{"formula": "ZrAl2Ga", "sg": "I4/mmm", "xc": "PET-OMAD-S (machine-learned potential)", "G_Hill [GPa]": 74.70, "Young's modulus (Voigt–Reuss–Hill average) [GPa]": 179.3, "elastic stiffness coefficient c11 [GPa]": 184.4, "elastic stiffness coefficient c12 [GPa]": 98.17, "elastic stiffness coefficient c13 [GPa]": 38.12, "elastic stiffness coefficient c33 [GPa]": 187.0}
{"formula": "AgAuAl2O4", "sg": "P-6m2", "xc": "PBEsol+D3", "cell volume per atom [Å³ per atom]": 10.9}